Calculated properties

Compound  Symmetry  System  Method  Remark  Result
4H-SiC  P6_3mc  substitutional tellurium on the carbon site, 4H phase, k-type C position, uncharged, defect conc. 1E20/cm3  r²SCAN + T-matrix and Boltzmann transport  this method missed its lab check  ⟨τ_ph-def⁻¹⟩ at 2 THz 2.2 ns⁻¹; ⟨τ_ph-def⁻¹⟩ at 3 THz 33 ns⁻¹; ⟨τ_ph-def⁻¹⟩ at 4 THz 740 ns⁻¹; ⟨τ_ph-def⁻¹⟩ at 6 THz 89 ns⁻¹; ⟨τ_ph-def⁻¹⟩ at 8 THz 110 ns⁻¹; ⟨τ_ph-def⁻¹⟩ at 12 THz 140 ns⁻¹
corundum-type Ga2O3  -  substitutional sodium on the gallium site, 1E20 defects/cc, defect charge -2, free-carrier scattering off  r²SCAN + T-matrix and Boltzmann transport  this method missed its lab check on dopants that give free carriers; the defect's scattering is probably a little low  ⟨τ_ph-def⁻¹⟩ at 1.5 THz 0.67 ns⁻¹; ⟨τ_ph-def⁻¹⟩ at 2 THz 1.9 ns⁻¹; ⟨τ_ph-def⁻¹⟩ at 3 THz 11 ns⁻¹; ⟨τ_ph-def⁻¹⟩ at 4 THz 48 ns⁻¹; ⟨τ_ph-def⁻¹⟩ at 6 THz 74 ns⁻¹; ⟨τ_ph-def⁻¹⟩ at 8 THz 100 ns⁻¹
wurtzite BeO  -  oxygen vacancies, N_defect = 1E+20 cm-3, zero defect charge  HSE06 (partly with r²SCAN force constants) + T-matrix and Boltzmann transport  the same calculation in r2SCAN missed its lab check; a lower structure may have been missed; this charge state may not be the stable one  ⟨τ_ph-def⁻¹⟩ at 3 THz 0.32 ns⁻¹; ⟨τ_ph-def⁻¹⟩ at 4 THz 1.0 ns⁻¹; ⟨τ_ph-def⁻¹⟩ at 6 THz 5.3 ns⁻¹; ⟨τ_ph-def⁻¹⟩ at 8 THz 19 ns⁻¹; ⟨τ_ph-def⁻¹⟩ at 12 THz 65 ns⁻¹; ⟨τ_ph-def⁻¹⟩ at 16 THz 79 ns⁻¹
corundum (Al2O3)  -  substitutional hydrogen on the oxygen site, q = -1, H relaxed off-site to a vacancy–interstitial-like geometry, no electron–phonon scattering, defect density 1e20 cm⁻³  r²SCAN + T-matrix and Boltzmann transport  this method missed its lab check on dopants that give free carriers; the defect's scattering is probably a little low  ⟨τ_ph-def⁻¹⟩ at 2 THz 1.5 ns⁻¹; ⟨τ_ph-def⁻¹⟩ at 3 THz 10 ns⁻¹; ⟨τ_ph-def⁻¹⟩ at 4 THz 170 ns⁻¹; ⟨τ_ph-def⁻¹⟩ at 6 THz 160 ns⁻¹; ⟨τ_ph-def⁻¹⟩ at 8 THz 160 ns⁻¹; ⟨τ_ph-def⁻¹⟩ at 12 THz 160 ns⁻¹
zinc-blende AlP  F-43m  W on Al's site, charge +1, 2 unpaired electrons, no free-carrier scattering, 1e20 defects/cm³  HSE06 (partly with r²SCAN force constants) + T-matrix and Boltzmann transport  the same calculation in r2SCAN missed its lab check on dopants that give free carriers; the defect's scattering is probably a little low; leaves out scattering by the defect's spin or reorientation  ⟨τ_ph-def⁻¹⟩ at 1 THz 1.6 ns⁻¹; ⟨τ_ph-def⁻¹⟩ at 1.5 THz 16 ns⁻¹; ⟨τ_ph-def⁻¹⟩ at 2 THz 200 ns⁻¹; ⟨τ_ph-def⁻¹⟩ at 3 THz 130 ns⁻¹; ⟨τ_ph-def⁻¹⟩ at 4 THz 84 ns⁻¹; ⟨τ_ph-def⁻¹⟩ at 6 THz 79 ns⁻¹
Si-I  -  interstitial zinc, defect charge +1, spin moment 1 μ_B, 1×10²⁰ defects per cm³, phonon-electron scattering not included  PBEsol (partly with r²SCAN force constants) + T-matrix and Boltzmann transport  the same calculation in r2SCAN missed its lab check on dopants that give free carriers; leaves out scattering by the defect's spin or reorientation  ⟨τ_ph-def⁻¹⟩ at 1 THz 0.28 ns⁻¹; ⟨τ_ph-def⁻¹⟩ at 1.5 THz 2.6 ns⁻¹; ⟨τ_ph-def⁻¹⟩ at 2 THz 30 ns⁻¹; ⟨τ_ph-def⁻¹⟩ at 3 THz 89 ns⁻¹; ⟨τ_ph-def⁻¹⟩ at 4 THz 72 ns⁻¹; ⟨τ_ph-def⁻¹⟩ at 6 THz 110 ns⁻¹
monoclinic HfO2  -  substitutional hydrogen on the oxygen site, three-coordinate oxygen site, charge state +1, defect density 1 × 10^20 cm^-3, without electron-phonon scattering  HSE06 (partly with r²SCAN force constants) + T-matrix and Boltzmann transport  the same calculation in r2SCAN missed its lab check on dopants that give free carriers; the defect's scattering is probably a little low; the host's anharmonic force constants fit less well than usual  ⟨τ_ph-def⁻¹⟩ at 1.5 THz 1.2 ns⁻¹; ⟨τ_ph-def⁻¹⟩ at 2 THz 4.5 ns⁻¹; ⟨τ_ph-def⁻¹⟩ at 3 THz 18 ns⁻¹; ⟨τ_ph-def⁻¹⟩ at 4 THz 26 ns⁻¹; ⟨τ_ph-def⁻¹⟩ at 6 THz 46 ns⁻¹; ⟨τ_ph-def⁻¹⟩ at 8 THz 56 ns⁻¹
zinc-blende GaP  F-43m  substitutional sulfur on the phosphorus site, 1E20 defects/cc, defect charge +1, free-carrier scattering off  HSE06 (partly with r²SCAN force constants) + T-matrix and Boltzmann transport  the same calculation in r2SCAN missed its lab check on dopants that give free carriers; the defect's scattering is probably a little low  ⟨τ_ph-def⁻¹⟩ at 0.5 THz 0.00083 ns⁻¹; ⟨τ_ph-def⁻¹⟩ at 1 THz 0.017 ns⁻¹; ⟨τ_ph-def⁻¹⟩ at 1.5 THz 0.14 ns⁻¹; ⟨τ_ph-def⁻¹⟩ at 2 THz 0.97 ns⁻¹; ⟨τ_ph-def⁻¹⟩ at 3 THz 17 ns⁻¹
zinc-blende InP  -  substitutional tungsten on the indium site, defect charge +1, spin moment 2 μ_B, concentration 1·10²⁰ cm⁻³, neglecting scattering by free electrons and holes  PBEsol (partly with r²SCAN force constants) + T-matrix and Boltzmann transport  the same calculation in r2SCAN missed its lab check on dopants that give free carriers; the defect's scattering is probably a little low; leaves out scattering by the defect's spin or reorientation  ⟨τ_ph-def⁻¹⟩ at 0.5 THz 0.032 ns⁻¹; ⟨τ_ph-def⁻¹⟩ at 1 THz 1.0 ns⁻¹; ⟨τ_ph-def⁻¹⟩ at 1.5 THz 16 ns⁻¹; ⟨τ_ph-def⁻¹⟩ at 2 THz 44 ns⁻¹; ⟨τ_ph-def⁻¹⟩ at 3 THz 9.7 ns⁻¹
BN  F-43m  C on B's site, charge -1, C relaxed off the site, no free-carrier scattering, 1e20 defects/cm³  HSE06 (partly with r²SCAN force constants) + T-matrix and Boltzmann transport  the same calculation in r2SCAN missed its lab check on dopants that give free carriers; the defect's scattering is probably a little low  ⟨τ_ph-def⁻¹⟩ at 3 THz 0.12 ns⁻¹; ⟨τ_ph-def⁻¹⟩ at 4 THz 0.42 ns⁻¹; ⟨τ_ph-def⁻¹⟩ at 6 THz 2.7 ns⁻¹; ⟨τ_ph-def⁻¹⟩ at 8 THz 13 ns⁻¹; ⟨τ_ph-def⁻¹⟩ at 12 THz 100 ns⁻¹; ⟨τ_ph-def⁻¹⟩ at 16 THz 100 ns⁻¹
cubic BAs  -  interstitial carbon, defect charge +1, spin moment 1 μ_B, 1×10²⁰ defects per cm³, phonon-electron scattering not included  r²SCAN + T-matrix and Boltzmann transport  this method missed its lab check on dopants that give free carriers; leaves out scattering by the defect's spin or reorientation  ⟨τ_ph-def⁻¹⟩ at 1.5 THz 0.70 ns⁻¹; ⟨τ_ph-def⁻¹⟩ at 2 THz 2.9 ns⁻¹; ⟨τ_ph-def⁻¹⟩ at 3 THz 36 ns⁻¹; ⟨τ_ph-def⁻¹⟩ at 4 THz 93 ns⁻¹; ⟨τ_ph-def⁻¹⟩ at 6 THz 45 ns⁻¹; ⟨τ_ph-def⁻¹⟩ at 8 THz 32 ns⁻¹
wurtzite ZnO  P63mc  Cd on Zn's site, neutral, 1e20 defects/cm³  r²SCAN + T-matrix and Boltzmann transport  this method missed its lab check  ⟨τ_ph-def⁻¹⟩ at 1.5 THz 5.8 ns⁻¹; ⟨τ_ph-def⁻¹⟩ at 2 THz 75 ns⁻¹; ⟨τ_ph-def⁻¹⟩ at 3 THz 33 ns⁻¹; ⟨τ_ph-def⁻¹⟩ at 4 THz 26 ns⁻¹
GaInZnO4  R3m  substitutional titanium on the zinc site, ordered structure, +2 charge state, defect concentration 1×10²⁰ cm⁻³, electron-phonon scattering neglected  HSE06 (partly with r²SCAN force constants) + T-matrix and Boltzmann transport  the same calculation in r2SCAN missed its lab check on dopants that give free carriers; the defect's scattering is probably a little low; the real, disordered material conducts heat much less well  ⟨τ_ph-def⁻¹⟩ at 0.5 THz 0.021 ns⁻¹; ⟨τ_ph-def⁻¹⟩ at 1 THz 0.36 ns⁻¹; ⟨τ_ph-def⁻¹⟩ at 1.5 THz 2.4 ns⁻¹; ⟨τ_ph-def⁻¹⟩ at 2 THz 18 ns⁻¹; ⟨τ_ph-def⁻¹⟩ at 3 THz 58 ns⁻¹; ⟨τ_ph-def⁻¹⟩ at 4 THz 50 ns⁻¹
wurtzite AlN  P6_3mc  substitutional palladium on the aluminum site, charge q = 0, 2S = 3, n_def = 1×10²⁰ cm⁻³  PBEsol (partly with r²SCAN force constants) + T-matrix and Boltzmann transport  the same calculation in r2SCAN missed its lab check; leaves out scattering by the defect's spin or reorientation  ⟨τ_ph-def⁻¹⟩ at 2 THz 5.4 ns⁻¹; ⟨τ_ph-def⁻¹⟩ at 3 THz 600 ns⁻¹; ⟨τ_ph-def⁻¹⟩ at 4 THz 85 ns⁻¹; ⟨τ_ph-def⁻¹⟩ at 6 THz 56 ns⁻¹; ⟨τ_ph-def⁻¹⟩ at 8 THz 92 ns⁻¹; ⟨τ_ph-def⁻¹⟩ at 12 THz 100 ns⁻¹
diamond-cubic Ge  Fd-3m  interstitial carbon, defect charge +1, spin moment 1 μ_B, 1×10²⁰ defects per cm³, phonon-electron scattering not included  PBEsol (partly with r²SCAN force constants) + T-matrix and Boltzmann transport  the same calculation in r2SCAN missed its lab check on dopants that give free carriers; leaves out scattering by the defect's spin or reorientation; rough, as its electronic state depends on the k-points; the host's gap nearly or wholly closes in this functional; the force constants are rough; sensitive to a small gap between the defect's levels  ⟨τ_ph-def⁻¹⟩ at 0.5 THz 0.17 ns⁻¹; ⟨τ_ph-def⁻¹⟩ at 1 THz 4.6 ns⁻¹; ⟨τ_ph-def⁻¹⟩ at 1.5 THz 120 ns⁻¹; ⟨τ_ph-def⁻¹⟩ at 2 THz 71 ns⁻¹; ⟨τ_ph-def⁻¹⟩ at 3 THz 50 ns⁻¹; ⟨τ_ph-def⁻¹⟩ at 4 THz 8.5 ns⁻¹
zinc-blende AlAs  -  substitutional tungsten on the aluminum site, defect charge +1, spin moment 2 μ_B, concentration 1·10²⁰ cm⁻³, neglecting scattering by free electrons and holes  PBEsol (partly with r²SCAN force constants) + T-matrix and Boltzmann transport  the same calculation in r2SCAN missed its lab check on dopants that give free carriers; the defect's scattering is probably a little low; leaves out scattering by the defect's spin or reorientation  ⟨τ_ph-def⁻¹⟩ at 0.5 THz 0.11 ns⁻¹; ⟨τ_ph-def⁻¹⟩ at 1 THz 2.8 ns⁻¹; ⟨τ_ph-def⁻¹⟩ at 1.5 THz 51 ns⁻¹; ⟨τ_ph-def⁻¹⟩ at 2 THz 120 ns⁻¹; ⟨τ_ph-def⁻¹⟩ at 3 THz 59 ns⁻¹; ⟨τ_ph-def⁻¹⟩ at 4 THz 55 ns⁻¹